{"compound": "hexagonal erbium zinc phosphide (ErZn3P3)", "space_group": "P6_3/mmc, hexagonal", "method": "DFT (r2SCAN)", "ΔH_f [eV atom⁻¹]": -0.75}
{"compound": "monoclinic Li5SiN3", "space_group": "C2/c, monoclinic", "method": "DFT (r2SCAN)", "ΔH_f [eV atom⁻¹]": -0.79}
{"compound": "monoclinic silver lead palladium chloride (Ag2PbPdCl8)", "space_group": "P2/m, monoclinic", "method": "r2SCAN+rVV10", "ΔH_f [eV atom⁻¹]": -0.82}
{"compound": "TiV2Mn", "space_group": "Immm", "method": "DFT (r2SCAN)", "ΔH_f [eV atom⁻¹]": -0.06}
{"compound": "orthorhombic C3H8MnN2O6", "space_group": "Pna2_1, orthorhombic", "method": "r2SCAN+U+rVV10", "ΔH_f [eV atom⁻¹]": -0.86}
{"compound": "monoclinic Rb2UBr5F", "space_group": "Cm, monoclinic", "method": "r2SCAN+U", "ΔH_f [eV atom⁻¹]": -2.14}
{"compound": "orthorhombic Cs2TeCl", "space_group": "Cmcm, orthorhombic", "method": "r2SCAN+rVV10", "ΔH_f [eV atom⁻¹]": -1.58}
{"compound": "triclinic CuZn4(TeO3)4Cl2", "space_group": "P-1, triclinic", "method": "DFT (r2SCAN)", "ΔH_f [eV atom⁻¹]": -1.28}
{"compound": "HfTiFe2", "space_group": "Cmcm", "method": "DFT (r2SCAN)", "ΔH_f [eV atom⁻¹]": -0.14}
{"compound": "triclinic intermetallic Ag5Al3", "space_group": "P1, triclinic", "method": "DFT (r2SCAN)", "ΔH_f [eV atom⁻¹]": -0.03}
{"compound": "rhombohedral cesium rubidium uranium fluoride (CsRb2UF6)", "space_group": "R3, rhombohedral", "method": "r2SCAN+U", "ΔH_f [eV atom⁻¹]": -3.32}
{"compound": "monoclinic intermetallic Sr4CaAg2", "space_group": "P2_1/m, monoclinic", "method": "DFT (r2SCAN)", "ΔH_f [eV atom⁻¹]": -0.11}
{"compound": "orthorhombic strontium iridium silicide (SrIr2Si2)", "space_group": "Fddd, orthorhombic", "method": "DFT (r2SCAN)", "ΔH_f [eV atom⁻¹]": -0.96}
{"compound": "Na2GdYO4", "space_group": "I-4m2", "method": "DFT (r2SCAN)", "ΔH_f [eV atom⁻¹]": -3.00}
{"compound": "Ba2AuZn6Al", "space_group": "C2/m", "method": "DFT (r2SCAN)", "ΔH_f [eV atom⁻¹]": -0.28}
{"compound": "orthorhombic intermetallic CaMg2Au", "space_group": "Cmcm, orthorhombic", "method": "DFT (r2SCAN)", "ΔH_f [eV atom⁻¹]": -0.53}